According to rev-vdW-DF2, BaSnO<sub>2</sub> [P4mm, tetragonal] (remark: without LO-TO splitting) has a top zone-centre optical mode of 316 cm-1. According to MACE-MPA-0 (machine-learned potential), PbTiO<sub>2</sub>Te [I4mm, tetragonal] (remark: doubtful: it relaxed to a cell whose proportions differ from the given one's by over 8%; without LO-TO splitting) has a top zone-centre optical mode of 483 cm-1. According to DFT (PBEsol), ZrSi<sub>5</sub>C<sub>6</sub> [P3m1, trigonal] (remark: without LO-TO splitting) has a top zone-centre optical mode of 914 cm-1. At the SevenNet-0 (machine-learned potential) level, Pb<sub>3</sub>LaTa<sub>3</sub>O<sub>12</sub> [R3m, rhombohedral] (remark: without LO-TO splitting) shows a top zone-centre optical mode of 848 cm-1. At the PET-OMat-S+D3(BJ) (machine-learned potential) level, CsInP<sub>2</sub>S<sub>6</sub> [Imm2, orthorhombic] (remark: without LO-TO splitting) shows a top zone-centre optical mode of 626 cm-1. At the PET-OMat-S (machine-learned potential) level, cubic WO<sub>3</sub> ((001) plane strained biaxially by +0.5%) (remark: without LO-TO splitting) shows a top zone-centre optical mode of 618 cm-1. At the r2SCAN meta-GGA level, Ca<sub>3</sub>SiSe [Imma, orthorhombic] (remark: without LO-TO splitting) shows a top zone-centre optical mode of 283 cm-1. According to optB86b-vdW, GeS [R3m, rhombohedral] (remark: without LO-TO splitting) has a top zone-centre optical mode of 188 cm-1. At the MACE-MPA-0 (machine-learned potential) level, Cd2HfSnO6 [I4/m] (remark: without LO-TO splitting) shows a top zone-centre optical mode of 795 cm-1. According to PET-OMat-S (machine-learned potential), TlBiCr<sub>2</sub>O<sub>6</sub> [Pmm2, orthorhombic] (remark: without LO-TO splitting) has a top zone-centre optical mode of 618 cm-1. According to PET-OMat-S (machine-learned potential), PtWO<sub>4</sub> [P2/c, monoclinic] (remark: without LO-TO splitting) has a top zone-centre optical mode of 692 cm-1. According to GFN1-xTB (tight binding), CoNiSi<sub>4</sub> [P4/mmm, tetragonal] ((001) plane strained biaxially by -3%) (remark: without LO-TO splitting) has a top zone-centre optical mode of 370 cm-1. According to r2SCAN meta-GGA, Ga<sub>3</sub>AlAs<sub>2</sub>Sb<sub>2</sub> [Cm, monoclinic] (remark: without LO-TO splitting) has a top zone-centre optical mode of 355 cm-1. At the MACE-MPA-0+D3(BJ) (machine-learned potential) level, Zn<sub>2</sub>PCl [P3m1, trigonal] (remark: without LO-TO splitting) shows a top zone-centre optical mode of 365 cm-1. According to rigid-ion Morse (force field), Mg<sub>4</sub>GeSiO<sub>8</sub> [P3m1, trigonal] (remark: without LO-TO splitting) has a top zone-centre optical mode of 887 cm-1. At the Stillinger-Weber (force field) level, Cd<sub>3</sub>Hg<sub>2</sub>S<sub>3</sub>Se<sub>2</sub> [R3m, rhombohedral] ((0001) plane strained biaxially by -0.5%) (remark: without LO-TO splitting) shows a top zone-centre optical mode of 370 cm-1. At the PET-OMat-S (machine-learned potential) level, MnCo<sub>8</sub>Ni [P3m1, trigonal] (remark: without LO-TO splitting) shows a top zone-centre optical mode of 275 cm-1. According to PET-OMat-S (machine-learned potential), NbW [Cmmm] (-1.5% uniaxial strain along [010]) (remark: without LO-TO splitting) has a top zone-centre optical mode of 221 cm-1. According to r2SCAN meta-GGA, a nanosheet of ZrTiSe<sub>4</sub> (remark: without LO-TO splitting) has a top zone-centre optical mode of 286 cm-1. According to DFT (PBE), Be2YN2Cl [P-6m2] (remark: without LO-TO splitting) has a top zone-centre optical mode of 801 cm-1. At the PET-OMat-S (machine-learned potential) level, Fe2Co7Pd [P3m1] (remark: without LO-TO splitting) shows a top zone-centre optical mode of 275 cm-1. According to SevenNet-0 (machine-learned potential), LaH<sub>2</sub>F [P6/mmm, hexagonal] (uniaxial [11-20] strain of +1.6%, laterally clamped) (remark: without LO-TO splitting) has a top zone-centre optical mode of 1166 cm-1. At the GFN1-xTB (tight binding) level, SnSi3C4 [Amm2] (+1.6% uniaxial strain along [100], other dimensions held) (remark: without LO-TO splitting) shows a top zone-centre optical mode of 802 cm-1. At the DFT (PBE) level, Ba2TiO4 [I4/mmm] (remark: without LO-TO splitting) shows a top zone-centre optical mode of 491 cm-1.